Crystal; Symmetry; Functional; Remark; Magnetic moment [μB/atom]
rock salt CrN; No. 225; OFR2; in its own antiferromagnetic order; 0.00
Heusler Ni2HfAl; Fm-3m; RPBE; -; 0.00
mullite-type Bi2Fe4O9; -; RPBE; in its own antiferromagnetic order; 0.00
Heusler Ru2MnSi; Fm-3m; DFT-PBE; in its own antiferromagnetic order; 0.00
spinel Ni3S4; -; revTPSS; -; 0.00
hcp Sc; P63/mmc; DFT-PBE; -; 0.00
PbO-type FeSe; -; r2SCAN0; in its own antiferromagnetic order; 0.00
EuGeKS4; No. 4; optB86b-vdW; -; 0.87
Ge3Nb5; No. 140; MS2; -; 0.00
L21-AlNi2Ti; -; BLYP; -; 0.00
hübnerite (MnO4W); -; vdW-DF2; in its own antiferromagnetic order; 0.00
C2CeNi; No. 38; revTPSS; in its own antiferromagnetic order; 0.00